{"compound": "TiMo(010) slab", "space_group": "Pmmn", "system": "8.9 Å thick", "method": "BLYP", "remark": "doubtful: it includes the strain energy of another functional's geometry", "specific surface energy [J/m^2]": 1.9}
{"compound": "TaNbSn", "space_group": "I4mm", "system": "(100) surface, 3.5 Å film", "method": "r²SCAN+SOC", "remark": "doubtful", "density of states within about 0.2 eV of the Fermi energy [states/eV per atom]": 0.619}